Relaxed structures from a DFT study of interstitial He at the Si core of the basal 30° Shockley partial in SiC (P63mc)

They can include metastable forms and reference structures, such as a clean host or a free molecule. Learned potentials proposed many of the starting structures, and made any amorphous part.

The defect in the dipole's cell (C448HeSi448), relaxed in r2SCAN:
897
Lattice="19.1785 -20.1684 -0.681 18.2296 20.1684 0.7312 0 0 12.3107" pbc="T T T"
Si 11.869 0.265 0.046
Si 20.814 -2.2 0.136
C 15.397 -0.33 0.086
C 17.27 -17.957 0.187
Si 20.835 -17.333 0.193
C 20.887 -15.443 0.247
C 20.895 -5.355 0.245
Si 19.104 -4.729 0.23
C 19.05 -2.835 0.159
C 24.441 -2.792 0.191
Si 15.492 -2.219 0.193
Si 26.233 -2.134 0.213
C 15.554 -15.433 0.28
Si 19.114 -14.809 0.257
C 19.141 -12.914 0.288
C 24.502 -12.929 0.314
Si 15.586 -12.287 0.322
Si 20.925 -12.291 0.29
C 15.593 -10.402 0.323
C 20.932 -10.4 0.302
Si 17.37 -9.772 0.301
Si 22.714 -9.766 0.325
C 17.362 -7.879 0.284
C 22.705 -7.866 0.32
Si 15.583 -7.26 0.298
Si 20.918 -7.246 0.285
C 15.563 -5.375 0.271
Si 13.782 -4.755 0.31
Si 24.477 -4.697 0.284
C 13.743 -2.862 0.275
Si 10.25 -2.318 0.336
C 13.807 -12.901 0.36
C 10.257 -10.387 0.425
C 26.288 -10.408 0.386
Si 12.037 -9.772 0.373
C 12.033 -7.89 0.354
Si 10.253 -7.284 0.415
Si 26.281 -7.226 0.4
C 10.25 -5.412 0.42
C 26.274 -5.325 0.374
Si 28.071 -9.774 0.452
C 28.067 -7.863 0.48
Si 8.479 -4.784 0.494
C 8.487 -2.906 0.534
C 31.676 -5.357 0.599
Si 29.897 -4.716 0.557
C 29.951 -2.822 0.639
Si 4.998 -2.222 0.649
Si 8.667 0.247 0.591
C 3.22 -2.845 0.664
Si 31.755 -2.19 0.701
C 5.073 -0.328 0.747
Si 3.325 0.312 0.776
Si 35.423 0.321 0.832
C 31.858 -0.295 0.851
Si 30.098 0.35 0.917
C 3.425 2.202 0.872
Si 7.051 2.786 0.937
C 8.848 2.114 0.989
C 30.205 2.241 1.025
Si 33.74 2.847 0.955
C 7.09 4.683 0.995
Si 5.303 5.336 0.963
Si 7.112 7.857 1.041
Si 28.478 2.935 1.149
Si 10.699 5.295 1.122
Si 32.02 5.377 1.064
C 10.691 7.209 1.124
C 28.489 4.809 1.164
Si 26.714 5.418 1.238
C 26.71 7.298 1.229
Si 12.473 7.851 1.206
Si 28.488 7.91 1.169
C 12.466 9.751 1.217
Si 24.926 10.401 1.226
C 24.929 12.282 1.221
Si 12.474 12.917 1.249
C 25.001 2.26 1.307
C 12.499 4.682 1.258
C 23.183 4.754 1.319
Si 16.079 5.349 1.327
Si 21.406 5.373 1.34
C 16.054 7.245 1.283
C 21.385 7.265 1.308
Si 17.829 7.875 1.303
Si 23.154 7.898 1.282
C 17.819 9.765 1.292
C 23.15 9.777 1.264
Si 14.25 10.387 1.262
Si 19.597 10.399 1.291
C 14.255 12.288 1.282
C 19.604 12.292 1.298
Si 17.828 12.914 1.307
Si 23.158 12.909 1.268
C 17.853 14.804 1.338
C 23.174 14.792 1.299
Si 16.081 15.437 1.338
Si 21.41 15.431 1.336
Si 25.117 0.366 1.413
C 14.342 2.189 1.422
C 19.708 2.215 1.427
Si 12.525 2.785 1.353
Si 17.92 2.837 1.426
Si 23.226 2.865 1.366
C 17.867 4.726 1.358
C 16.133 17.333 1.397
Si 17.923 17.963 1.415
C 23.364 -0.29 1.508
Si 19.807 0.32 1.535
C 18.004 19.859 1.491
C 18.06 -0.322 1.576
Si 14.454 0.298 1.6
C 19.931 -17.96 1.718
Si 18.167 -17.329 1.735
C 16.394 -2.846 1.732
C 21.73 -2.821 1.695
Si 18.15 -2.21 1.687
Si 23.502 -2.176 1.687
C 12.664 -0.352 1.693
C 18.216 -15.439 1.79
Si 16.447 -14.804 1.82
Si 21.793 -14.816 1.796
C 21.819 -12.918 1.827
Si 18.252 -12.29 1.832
C 18.26 -10.402 1.838
Si 20.039 -9.769 1.838
C 14.695 -7.879 1.845
C 20.03 -7.873 1.825
Si 18.248 -7.253 1.816
C 18.225 -5.365 1.781
C 23.58 -5.339 1.821
Si 16.441 -4.739 1.792
Si 21.782 -4.718 1.777
C 27.199 -2.739 1.83
Si 12.829 -2.234 1.806
C 16.472 -12.912 1.851
Si 12.926 -12.271 1.909
Si 23.606 -12.297 1.85
C 12.929 -10.394 1.903
C 23.609 -10.4 1.87
Si 14.703 -9.769 1.865
Si 25.393 -9.766 1.917
C 25.385 -7.857 1.927
Si 12.914 -7.265 1.882
Si 23.597 -7.235 1.863
C 12.895 -5.378 1.866
Si 11.114 -4.757 1.942
Si 27.187 -4.668 1.911
C 11.068 -2.831 1.95
Si 9.364 -9.772 1.972
C 9.362 -7.897 1.96
Si 7.589 -7.275 2.02
Si 28.964 -7.233 2.038
C 7.598 -5.4 2.044
C 28.973 -5.331 2.058
Si 5.838 -4.75 2.104
Si 7.665 -2.259 2.116
Si 32.585 -4.726 2.16
C 5.876 -2.856 2.162
C 32.643 -2.83 2.227
Si 2.348 -2.209 2.214
Si 29.023 -2.153 2.153
C 7.827 -0.367 2.194
Si 34.438 -2.202 2.265
C 2.419 -0.314 2.292
Si 0.666 0.318 2.314
Si 6.025 0.287 2.276
C 29.162 -0.264 2.431
C 34.53 -0.306 2.359
Si 32.776 0.331 2.387
C 6.126 2.174 2.444
Si 4.344 2.819 2.428
C 32.85 2.221 2.489
C 4.395 4.712 2.486
Si 9.782 2.726 2.619
Si 31.099 2.865 2.555
C 9.792 4.644 2.625
C 31.129 4.755 2.608
Si 8.001 5.307 2.559
C 8.008 7.219 2.585
C 27.593 2.373 2.695
Si 29.374 5.426 2.681
C 29.379 7.301 2.697
Si 9.793 7.846 2.653
C 9.788 9.751 2.681
Si 11.57 10.388 2.747
Si 25.839 2.929 2.817
C 25.823 4.799 2.796
Si 13.396 5.328 2.799
Si 24.052 5.401 2.842
C 13.376 7.229 2.76
C 18.722 7.255 2.849
C 24.042 7.285 2.818
Si 15.155 7.864 2.81
Si 20.495 7.884 2.845
Si 25.818 7.905 2.774
C 15.145 9.757 2.807
C 20.486 9.77 2.828
C 25.815 9.779 2.756
Si 16.926 10.393 2.828
Si 22.262 10.403 2.808
C 11.57 12.296 2.774
C 16.933 12.29 2.842
C 22.268 12.291 2.81
Si 15.154 12.913 2.831
Si 20.495 12.915 2.838
C 11.608 2.135 2.896
C 22.362 2.23 2.928
Si 15.241 2.823 2.949
C 15.192 4.713 2.867
C 20.53 4.735 2.892
Si 18.747 5.36 2.889
C 15.181 14.805 2.862
C 20.517 14.801 2.869
Si 18.749 15.435 2.887
C 18.795 17.33 2.944
C 25.95 -0.287 2.966
Si 22.46 0.335 3.037
C 17.039 2.206 2.974
Si 20.58 2.847 2.951
C 15.404 -0.334 3.131
C 20.709 -0.311 3.09
Si 17.15 0.31 3.088
Si 27.591 0.553 3.059
C 19.051 -2.833 3.239
Si 20.817 -2.2 3.214
C 17.271 -17.956 3.265
Si 20.836 -17.334 3.269
C 20.888 -15.443 3.324
Si 19.114 -14.809 3.334
C 15.563 -5.375 3.345
C 20.896 -5.354 3.322
Si 19.105 -4.729 3.308
C 13.743 -2.866 3.332
C 24.432 -2.802 3.265
Si 15.492 -2.222 3.258
Si 26.209 -2.14 3.28
Si 11.793 0.254 3.295
C 15.554 -15.432 3.358
C 13.808 -12.899 3.437
C 19.141 -12.914 3.366
C 24.5 -12.926 3.391
Si 15.586 -12.286 3.397
Si 20.926 -12.291 3.368
C 15.593 -10.402 3.397
C 20.932 -10.399 3.38
Si 12.037 -9.772 3.449
Si 17.37 -9.771 3.378
Si 22.714 -9.765 3.402
C 12.034 -7.891 3.432
C 17.362 -7.879 3.36
C 22.705 -7.864 3.398
Si 15.583 -7.26 3.375
Si 20.918 -7.245 3.363
C 26.28 -5.304 3.444
Si 13.783 -4.757 3.383
Si 24.473 -4.699 3.36
C 10.257 -10.387 3.502
C 26.288 -10.408 3.464
Si 28.071 -9.773 3.531
Si 10.253 -7.285 3.484
Si 26.284 -7.217 3.474
C 10.248 -5.415 3.49
C 28.066 -7.861 3.558
Si 8.476 -4.79 3.583
Si 29.895 -4.703 3.624
C 8.475 -2.917 3.645
Si 10.229 -2.316 3.597
C 31.674 -5.352 3.675
C 3.22 -2.844 3.736
C 29.942 -2.804 3.684
Si 4.999 -2.222 3.718
Si 31.756 -2.192 3.767
C 5.083 -0.327 3.791
Si 3.329 0.311 3.833
Si 8.594 0.262 3.84
C 31.883 -0.296 3.908
Si 35.423 0.322 3.913
C 3.428 2.201 3.946
Si 30.146 0.346 3.977
Si 7.036 2.801 4.022
Si 33.742 2.847 4.033
Si 5.3 5.341 4.042
C 8.813 2.138 4.085
C 30.205 2.246 4.095
C 7.082 4.693 4.075
Si 32.021 5.38 4.14
Si 7.112 7.857 4.119
C 10.219 -0.507 4.159
Si 28.483 2.974 4.212
C 28.493 4.831 4.235
Si 10.701 5.295 4.196
C 10.692 7.209 4.201
Si 28.489 7.909 4.246
C 12.504 4.687 4.329
Si 26.712 5.422 4.314
C 26.709 7.3 4.306
Si 12.474 7.85 4.284
C 12.466 9.751 4.295
C 23.15 9.777 4.342
Si 14.249 10.388 4.339
Si 24.927 10.401 4.302
C 24.929 12.283 4.298
Si 12.473 12.92 4.327
Si 23.159 12.91 4.344
C 25 2.253 4.389
Si 12.539 2.795 4.425
Si 23.225 2.865 4.447
C 17.866 4.724 4.435
C 23.184 4.753 4.397
Si 16.077 5.347 4.405
Si 21.406 5.373 4.419
C 16.053 7.244 4.361
C 21.385 7.265 4.386
Si 17.828 7.875 4.381
Si 23.155 7.898 4.36
C 17.818 9.764 4.369
Si 19.597 10.399 4.369
C 14.254 12.289 4.36
C 19.604 12.292 4.376
Si 17.828 12.914 4.386
C 17.853 14.804 4.417
C 23.174 14.793 4.372
Si 16.082 15.437 4.416
Si 21.41 15.431 4.411
Si 25.077 0.352 4.513
C 14.359 2.191 4.494
C 19.705 2.215 4.505
Si 17.917 2.835 4.504
C 16.135 17.333 4.477
Si 17.924 17.963 4.494
C 23.346 -0.298 4.603
Si 19.8 0.32 4.612
C 18.003 19.859 4.573
C 18.044 -0.32 4.653
Si 14.538 0.297 4.662
C 19.935 -17.96 4.795
Si 18.169 -17.329 4.813
C 16.383 -2.842 4.81
C 21.731 -2.823 4.774
Si 18.143 -2.209 4.764
Si 23.502 -2.182 4.768
C 12.848 -0.367 4.75
C 18.217 -15.439 4.868
Si 16.448 -14.804 4.897
Si 21.789 -14.812 4.874
C 16.471 -12.911 4.929
C 21.817 -12.915 4.905
Si 18.252 -12.29 4.91
Si 23.606 -12.296 4.929
C 18.26 -10.401 4.916
C 23.61 -10.399 4.948
Si 14.708 -9.775 4.942
Si 20.038 -9.769 4.916
C 14.706 -7.892 4.923
C 20.029 -7.873 4.903
Si 18.246 -7.253 4.894
Si 23.597 -7.233 4.941
C 12.928 -5.417 4.943
C 18.222 -5.364 4.858
C 23.581 -5.337 4.9
Si 16.436 -4.737 4.87
Si 21.782 -4.719 4.854
C 27.209 -2.722 4.901
Si 12.874 -2.261 4.88
Si 12.926 -12.271 4.987
C 12.929 -10.393 4.981
Si 9.366 -9.768 5.05
Si 25.394 -9.763 4.993
C 9.365 -7.888 5.038
C 25.387 -7.851 5.002
Si 12.931 -7.285 4.959
Si 11.154 -4.837 5.016
Si 27.191 -4.657 4.987
C 11.168 -3.008 5.019
Si 7.588 -7.276 5.099
Si 28.965 -7.228 5.114
C 7.59 -5.404 5.124
C 28.975 -5.321 5.131
Si 5.828 -4.755 5.182
Si 32.582 -4.723 5.238
C 5.843 -2.869 5.242
Si 7.602 -2.251 5.198
Si 29.055 -2.157 5.219
C 32.635 -2.825 5.304
Si 2.355 -2.209 5.292
Si 34.433 -2.201 5.342
C 7.615 -0.358 5.294
C 2.439 -0.314 5.368
C 34.524 -0.305 5.438
Si 0.677 0.317 5.391
Si 5.929 0.303 5.367
Si 27.64 0.551 5.422
C 29.281 -0.289 5.52
Si 32.768 0.332 5.472
C 6.101 2.188 5.524
Si 4.333 2.831 5.508
C 32.848 2.223 5.566
Si 31.098 2.872 5.632
C 4.388 4.719 5.565
Si 8.003 5.308 5.636
Si 9.801 2.739 5.686
C 9.798 4.651 5.702
C 31.129 4.759 5.683
C 8.009 7.219 5.663
Si 9.794 7.846 5.731
C 27.623 2.372 5.775
Si 29.374 5.427 5.764
C 13.375 7.227 5.839
C 29.379 7.302 5.776
C 9.788 9.752 5.759
C 25.816 9.782 5.834
Si 11.57 10.39 5.824
C 10.245 -0.515 5.898
Si 25.853 2.919 5.898
C 15.191 4.712 5.948
C 25.829 4.793 5.872
Si 13.394 5.324 5.88
Si 24.055 5.398 5.92
C 18.722 7.255 5.927
C 24.044 7.284 5.896
Si 15.155 7.864 5.888
Si 20.494 7.885 5.922
Si 25.819 7.907 5.851
C 15.144 9.757 5.884
C 20.487 9.771 5.906
Si 16.926 10.393 5.906
Si 22.263 10.404 5.885
C 11.57 12.298 5.851
C 16.932 12.29 5.919
C 22.269 12.293 5.887
Si 15.153 12.914 5.908
Si 20.496 12.915 5.916
C 15.178 14.807 5.94
C 20.518 14.802 5.947
C 11.639 2.153 5.955
C 22.358 2.23 6.005
Si 15.237 2.822 6.03
Si 20.578 2.847 6.028
C 20.528 4.736 5.969
Si 18.747 5.361 5.966
Si 18.751 15.436 5.965
C 18.799 17.331 6.022
C 26.057 -0.246 6.067
Si 22.448 0.335 6.121
C 17.037 2.206 6.056
C 15.397 -0.33 6.242
C 20.701 -0.312 6.167
Si 11.869 0.265 6.201
Si 17.148 0.311 6.186
C 17.271 -17.956 6.343
Si 20.835 -17.333 6.349
C 19.049 -2.835 6.314
C 24.449 -2.788 6.342
Si 15.492 -2.219 6.348
Si 20.813 -2.2 6.289
C 15.554 -15.432 6.436
C 20.887 -15.443 6.403
Si 19.113 -14.809 6.413
C 19.141 -12.914 6.444
Si 20.925 -12.291 6.446
C 17.362 -7.879 6.439
Si 20.918 -7.246 6.44
C 15.563 -5.375 6.426
C 20.895 -5.355 6.399
Si 19.104 -4.729 6.385
Si 24.479 -4.692 6.436
C 13.743 -2.862 6.43
Si 26.238 -2.117 6.365
C 13.807 -12.9 6.515
C 24.502 -12.929 6.469
Si 15.586 -12.286 6.477
C 15.593 -10.402 6.478
C 20.932 -10.4 6.458
C 26.288 -10.407 6.541
Si 12.037 -9.772 6.528
Si 17.37 -9.771 6.456
Si 22.713 -9.766 6.479
C 12.034 -7.89 6.51
C 22.704 -7.865 6.474
Si 15.583 -7.26 6.453
C 26.283 -5.301 6.519
Si 13.782 -4.755 6.466
Si 10.25 -2.318 6.491
C 10.257 -10.386 6.58
Si 28.071 -9.771 6.607
C 28.067 -7.858 6.634
Si 10.253 -7.284 6.571
Si 26.285 -7.214 6.55
C 10.25 -5.412 6.575
Si 8.479 -4.784 6.65
Si 29.895 -4.704 6.704
C 8.487 -2.906 6.689
Si 8.667 0.247 6.746
C 31.673 -5.352 6.753
C 3.22 -2.845 6.82
C 29.943 -2.807 6.762
Si 4.998 -2.222 6.805
Si 31.754 -2.184 6.848
C 5.073 -0.328 6.903
Si 3.325 0.312 6.931
C 31.87 -0.289 7
Si 35.424 0.322 6.988
C 3.425 2.202 7.027
Si 30.12 0.374 7.06
C 8.848 2.114 7.144
Si 7.051 2.786 7.093
Si 33.741 2.848 7.111
Si 5.304 5.337 7.119
C 30.213 2.26 7.171
C 7.09 4.683 7.151
Si 32.02 5.379 7.218
Si 7.112 7.858 7.196
Si 28.482 2.947 7.289
C 28.49 4.817 7.313
Si 10.699 5.295 7.277
C 10.691 7.21 7.28
Si 28.488 7.911 7.323
C 12.499 4.683 7.414
Si 26.713 5.422 7.391
C 16.054 7.245 7.439
C 26.71 7.3 7.383
Si 12.473 7.851 7.361
Si 23.154 7.899 7.437
C 12.465 9.752 7.372
C 17.819 9.765 7.447
C 23.15 9.778 7.418
Si 14.249 10.388 7.417
Si 19.597 10.399 7.446
Si 24.926 10.401 7.381
C 14.253 12.29 7.437
C 24.929 12.282 7.377
Si 12.473 12.921 7.404
Si 23.158 12.909 7.423
C 24.998 2.262 7.464
Si 12.525 2.785 7.509
Si 23.224 2.866 7.521
C 17.867 4.726 7.513
C 23.182 4.755 7.474
Si 16.079 5.349 7.483
Si 21.405 5.373 7.495
C 21.384 7.265 7.463
Si 17.829 7.876 7.459
C 19.604 12.292 7.454
Si 17.828 12.915 7.463
C 17.852 14.804 7.494
C 23.174 14.792 7.455
Si 16.081 15.438 7.494
Si 21.41 15.431 7.491
Si 25.115 0.367 7.578
C 14.342 2.189 7.577
C 19.708 2.215 7.583
Si 17.919 2.837 7.582
C 16.132 17.334 7.554
Si 17.923 17.964 7.571
C 18.004 19.859 7.647
C 18.059 -0.322 7.731
C 23.363 -0.29 7.664
Si 19.806 0.32 7.691
C 21.729 -2.821 7.847
Si 18.15 -2.21 7.841
Si 23.498 -2.176 7.836
C 12.664 -0.352 7.849
Si 14.454 0.298 7.755
C 19.931 -17.96 7.873
Si 18.166 -17.329 7.892
C 18.215 -15.439 7.946
C 18.225 -5.365 7.936
Si 16.441 -4.739 7.947
Si 21.782 -4.719 7.93
C 16.394 -2.846 7.887
Si 16.447 -14.805 7.976
Si 21.793 -14.816 7.951
C 16.471 -12.912 8.007
C 21.819 -12.917 7.982
Si 18.252 -12.29 7.988
Si 23.607 -12.296 8.006
C 18.26 -10.402 7.994
C 23.61 -10.399 8.025
Si 14.703 -9.769 8.02
Si 20.039 -9.769 7.993
C 14.695 -7.879 8.001
C 20.03 -7.873 7.981
Si 12.914 -7.265 8.037
Si 18.248 -7.253 7.972
Si 23.597 -7.235 8.016
C 12.895 -5.378 8.021
C 23.58 -5.34 7.972
C 27.202 -2.729 7.986
Si 12.829 -2.234 7.962
Si 12.926 -12.271 8.065
C 12.929 -10.394 8.059
Si 9.365 -9.772 8.128
Si 25.394 -9.764 8.07
C 9.362 -7.897 8.116
C 25.387 -7.853 8.077
Si 11.114 -4.757 8.098
Si 27.19 -4.661 8.068
C 11.068 -2.831 8.105
Si 7.589 -7.275 8.176
Si 28.965 -7.228 8.192
C 7.598 -5.4 8.199
C 28.974 -5.324 8.209
Si 5.838 -4.75 8.259
Si 32.581 -4.723 8.315
C 5.876 -2.856 8.318
Si 7.665 -2.259 8.271
Si 29.04 -2.137 8.271
C 7.827 -0.367 8.35
C 32.634 -2.826 8.381
Si 2.347 -2.209 8.37
Si 34.433 -2.2 8.42
C 2.419 -0.314 8.448
Si 6.025 0.287 8.431
C 34.53 -0.306 8.515
C 29.181 -0.225 8.542
Si 0.666 0.318 8.47
Si 32.776 0.332 8.544
C 6.126 2.174 8.599
C 32.849 2.222 8.646
Si 4.344 2.819 8.584
C 4.395 4.712 8.642
Si 31.098 2.869 8.71
Si 8.002 5.307 8.714
C 8.009 7.219 8.74
C 27.59 2.414 8.836
Si 9.782 2.726 8.774
C 9.792 4.644 8.78
C 31.128 4.757 8.764
Si 29.374 5.428 8.835
Si 9.793 7.847 8.808
C 9.788 9.753 8.836
C 13.376 7.229 8.916
C 29.379 7.303 8.851
Si 25.817 7.907 8.929
C 25.815 9.78 8.911
Si 11.57 10.39 8.902
C 11.57 12.298 8.929
Si 25.832 2.943 8.969
C 15.192 4.713 9.022
C 20.529 4.736 9.047
C 25.82 4.809 8.951
Si 13.396 5.328 8.954
Si 18.747 5.36 9.044
Si 24.049 5.406 8.997
C 18.722 7.255 9.005
C 24.041 7.288 8.974
Si 15.155 7.865 8.966
Si 20.494 7.885 9
C 15.145 9.758 8.962
C 20.486 9.771 8.984
Si 16.926 10.394 8.984
Si 22.262 10.403 8.963
C 16.932 12.291 8.997
C 22.268 12.291 8.965
Si 15.153 12.914 8.986
Si 20.495 12.915 8.993
C 15.178 14.807 9.017
C 20.516 14.802 9.024
Si 18.749 15.436 9.042
C 25.961 -0.288 9.123
C 11.608 2.135 9.051
C 17.039 2.206 9.13
C 22.362 2.229 9.083
Si 15.241 2.823 9.105
Si 20.58 2.847 9.107
C 18.794 17.33 9.1
C 20.708 -0.312 9.246
Si 17.15 0.31 9.244
Si 22.459 0.334 9.193
Si 27.594 0.615 9.177
C 15.404 -0.334 9.286
C 17.269 -17.957 9.422
Si 20.836 -17.334 9.424
C 19.051 -2.834 9.394
C 24.412 -2.811 9.416
Si 15.492 -2.222 9.413
Si 20.817 -2.2 9.368
Si 26.174 -2.172 9.435
Si 11.793 0.254 9.45
C 15.553 -15.433 9.515
C 20.888 -15.443 9.48
Si 19.114 -14.809 9.49
C 19.141 -12.914 9.521
C 24.5 -12.926 9.547
Si 20.926 -12.291 9.523
C 20.932 -10.399 9.535
Si 17.37 -9.772 9.533
C 17.362 -7.879 9.515
Si 15.583 -7.26 9.53
Si 20.918 -7.246 9.518
C 15.563 -5.375 9.501
C 20.896 -5.355 9.477
Si 13.783 -4.757 9.538
Si 19.105 -4.729 9.463
Si 24.468 -4.708 9.514
C 13.743 -2.866 9.487
C 13.806 -12.901 9.594
Si 15.586 -12.287 9.553
C 15.593 -10.402 9.553
C 26.288 -10.407 9.618
Si 12.037 -9.772 9.605
Si 22.714 -9.766 9.557
C 12.034 -7.891 9.587
C 22.706 -7.864 9.552
Si 10.253 -7.285 9.639
Si 26.283 -7.219 9.627
C 10.248 -5.415 9.646
C 26.277 -5.31 9.597
C 10.257 -10.387 9.658
Si 28.071 -9.772 9.685
C 28.067 -7.86 9.712
Si 8.476 -4.79 9.738
C 31.67 -5.35 9.831
Si 29.889 -4.698 9.779
C 8.475 -2.917 9.8
C 29.928 -2.795 9.84
Si 10.229 -2.316 9.752
C 3.22 -2.844 9.891
Si 4.999 -2.222 9.873
Si 31.748 -2.19 9.924
C 5.083 -0.327 9.946
He 28 -1.195 9.991
Si 3.329 0.311 9.988
Si 8.594 0.262 9.995
C 31.878 -0.295 10.064
Si 30.138 0.348 10.128
Si 35.421 0.321 10.07
C 3.428 2.201 10.102
C 8.813 2.138 10.24
Si 7.037 2.802 10.177
Si 33.739 2.846 10.19
C 7.082 4.694 10.23
Si 5.3 5.341 10.197
C 10.219 -0.507 10.314
C 30.2 2.246 10.251
Si 32.018 5.377 10.298
Si 7.112 7.857 10.274
Si 28.481 2.984 10.368
C 28.492 4.837 10.391
Si 10.701 5.295 10.352
C 10.691 7.21 10.356
Si 12.474 7.85 10.439
Si 28.489 7.909 10.403
C 12.466 9.751 10.449
C 25.003 2.256 10.543
C 12.504 4.687 10.485
Si 26.71 5.427 10.47
C 16.053 7.244 10.516
C 21.385 7.265 10.541
C 26.709 7.303 10.462
Si 17.828 7.875 10.537
Si 23.154 7.899 10.516
C 17.818 9.765 10.525
C 23.15 9.778 10.497
Si 14.249 10.389 10.495
Si 19.597 10.399 10.524
Si 24.927 10.402 10.458
C 14.253 12.29 10.515
C 19.603 12.292 10.532
C 24.929 12.283 10.453
Si 12.472 12.922 10.482
Si 17.827 12.915 10.541
Si 23.159 12.91 10.499
C 23.174 14.793 10.527
C 14.359 2.191 10.649
Si 12.538 2.795 10.58
Si 23.226 2.866 10.602
C 17.866 4.724 10.591
C 23.184 4.754 10.552
Si 16.077 5.347 10.56
Si 21.405 5.373 10.574
C 17.852 14.804 10.572
Si 16.08 15.438 10.572
Si 21.41 15.431 10.566
C 16.131 17.333 10.633
Si 17.922 17.964 10.65
Si 25.081 0.352 10.664
C 19.705 2.215 10.66
Si 17.917 2.835 10.659
C 18.002 19.859 10.729
C 18.044 -0.32 10.809
C 23.349 -0.299 10.758
Si 14.538 0.297 10.817
Si 19.8 0.319 10.768
C 21.728 -2.824 10.93
Si 18.144 -2.209 10.919
Si 23.497 -2.184 10.927
C 12.848 -0.367 10.906
C 19.934 -17.96 10.95
Si 18.168 -17.33 10.968
C 18.217 -15.44 11.023
Si 21.79 -14.812 11.029
Si 18.246 -7.253 11.049
C 18.222 -5.364 11.013
Si 16.437 -4.737 11.026
Si 21.781 -4.72 11.01
C 16.384 -2.842 10.965
Si 12.874 -2.261 11.036
Si 16.447 -14.804 11.053
C 16.471 -12.911 11.084
C 21.817 -12.915 11.061
Si 12.925 -12.272 11.143
Si 18.252 -12.29 11.065
Si 23.606 -12.296 11.084
C 12.929 -10.394 11.137
C 18.26 -10.401 11.071
C 23.609 -10.4 11.103
Si 14.708 -9.776 11.098
Si 20.039 -9.769 11.071
Si 25.393 -9.765 11.148
C 14.706 -7.892 11.078
C 20.03 -7.872 11.058
Si 12.931 -7.285 11.115
Si 23.597 -7.236 11.097
C 12.928 -5.417 11.098
C 23.58 -5.34 11.057
C 27.179 -2.799 11.093
Si 9.366 -9.768 11.206
C 9.365 -7.889 11.194
C 25.387 -7.855 11.157
Si 11.155 -4.837 11.172
Si 27.178 -4.687 11.16
C 11.168 -3.008 11.174
Si 7.588 -7.276 11.255
Si 28.967 -7.231 11.27
C 7.59 -5.404 11.279
C 28.975 -5.328 11.29
Si 5.828 -4.756 11.337
Si 32.58 -4.724 11.393
C 5.843 -2.869 11.397
Si 7.602 -2.251 11.353
Si 2.355 -2.209 11.447
Si 29.06 -2.203 11.425
C 7.615 -0.358 11.45
C 32.63 -2.826 11.461
Si 34.43 -2.201 11.498
C 2.439 -0.314 11.523
Si 0.676 0.317 11.546
Si 5.929 0.303 11.522
C 34.518 -0.306 11.595
Si 32.759 0.329 11.629
Si 27.64 0.577 11.576
C 29.266 -0.309 11.683
C 6.101 2.188 11.679
C 32.844 2.22 11.723
Si 4.333 2.831 11.664
C 4.388 4.719 11.72
Si 9.801 2.739 11.842
Si 31.092 2.863 11.793
C 31.126 4.753 11.842
Si 8.003 5.308 11.791
C 8.009 7.219 11.818
C 27.623 2.386 11.935
C 9.798 4.651 11.857
Si 29.372 5.424 11.923
C 29.378 7.3 11.933
Si 9.794 7.846 11.886
C 9.788 9.751 11.913
C 25.828 4.796 12.027
Si 13.394 5.324 12.035
C 13.375 7.227 11.994
Si 15.155 7.864 12.043
Si 25.819 7.907 12.008
C 15.144 9.757 12.039
C 25.816 9.782 11.989
Si 11.57 10.389 11.979
Si 22.263 10.404 12.041
C 11.571 12.295 12.006
C 22.269 12.293 12.043
C 10.245 -0.515 12.054
C 11.639 2.154 12.11
Si 25.852 2.924 12.054
C 15.191 4.712 12.103
C 20.529 4.736 12.124
Si 18.747 5.36 12.121
Si 24.055 5.4 12.075
C 18.722 7.255 12.082
C 24.044 7.285 12.052
Si 20.494 7.885 12.078
C 20.487 9.771 12.061
Si 16.926 10.393 12.061
C 16.932 12.29 12.075
Si 15.153 12.914 12.063
Si 20.496 12.915 12.071
C 15.177 14.807 12.095
C 20.518 14.802 12.102
Si 18.75 15.436 12.12
C 26.065 -0.252 12.214
C 17.037 2.206 12.212
C 22.359 2.229 12.16
Si 15.237 2.822 12.185
Si 20.579 2.847 12.183
C 18.799 17.331 12.177
C 20.702 -0.312 12.322
Si 17.148 0.311 12.341
Si 22.449 0.334 12.276
